DFT results

Calculations on LaScZn₂ (space group P4/mmm) with r2SCAN yield a mean La spin moment together with the spin it induces in its surroundings of 0.50 Bohr magnetons.
With r2SCAN, we obtain for HoCoGa (space group Pnma) a mean Co spin moment together with the spin it induces in its surroundings of 1.07 Bohr magnetons.
With r2SCAN, we obtain for YCoGa (space group Pnma) a mean Co spin moment together with the spin it induces in its surroundings of 1.16 Bohr magnetons.
With r2SCAN+U, we obtain for SrCuTeO₅ (space group C2/c) a mean Cu spin moment together with the spin it induces in its surroundings of 1 Bohr magnetons.